At the HSE12 level, RhSn2 intermetallic in Cmce (biaxial ε∥ = +2%, (010) plane) shows a computed band gap of 0.0 eV. Experimentally, unstrained RhSn2 (C16, I4/mcm) has a band gap of 0 eV (a metal, no gap).
At the PBEsol+DMFT level, VMn2Si in P4/mmm shows a largest lasting moment of a d shell in the paramagnet of 0.406 μB, a largest instantaneous moment of a d shell of 1.891 μB and a mass enhancement of the quasiparticles of 1.503.